Calculated properties

At the r2SCAN level, interstitial Li at the core of the 30° Shockley partial dislocation with P core atoms in InP (F$\bar{4}$3m, no. 216) (Burgers vector 1/6⟨112⟩, line along ⟨110⟩, glide plane (111), core structure: glide set, with its core atoms paired along the line, one defect per 16.7 Å of line) shows a distance from Li to its nearest atom (in the bulk, charge +1) of 2.54 Å and a Löwdin charge of Li (in the bulk, charge +1) of 0.75 e.